* Pt(111)/a-SiO2/Pt(111), mean line of the regular Si atoms 3 to 5.5 Å from the metal in the amorphous SiO2 in a stack: PBEsol on r²SCAN geometries (remark: one small model of the interface; the stack has a lower, rebuilt form; the frozen core made Si's shifts 12% too large in test molecules) standard deviation of the site-resolved initial-state Si 2p XPS shifts 0.22 eV